First-principles data

P-4m2 InAlP$_{2}$ with 3.4×10²⁰ C atoms/cm³ occupying 3.12% of the In positions, ordered alloy, periodic array of neutral dopants, at the undoped r2SCAN lattice, site symmetry m, no spin-orbit coupling by LAK on r2SCAN geometries (remark: not checked against measurements; another form is close in energy, and other methods may prefer it) → doping-induced energy shift of the lowest sublevel of the split minority-spin conduction band minimum 0.005 eV, minority-spin spectral weight of the lowest CBM sublevel 50 %, doping-induced shift of the second-lowest level of the split conduction band edge (minority spin) 0.111 eV, minority-spin spectral weight of the second-lowest level of the split conduction band edge 30 %
Zn-substituted 4H-SiC (P63mc, 6.25% of Si atoms replaced, dopant density 3.0×10²¹ cm⁻³), periodic array of neutral dopants, site beside 4 C (hexagonal), at the undoped r2SCAN lattice, site symmetry 3m, no spin-orbit coupling by r²SCAN (remark: not checked against measurements; another form is close in energy, and other methods may prefer it; its carriers are neither clearly free nor bound) → doping-induced energy shift of the lowest sublevel of the split minority-spin conduction band minimum 0.056 eV, minority-spin spectral weight of the lowest CBM sublevel 23 %, doping-induced shift of the second-lowest level of the split conduction band edge (minority spin) 0.178 eV, minority-spin spectral weight of the second-lowest level of the split conduction band edge 33 %, minority-spin doping-induced shift of the third-lowest split conduction band edge level 0.507 eV, spectral weight of the third-lowest level into which the conduction band edge splits, minority spin 28 %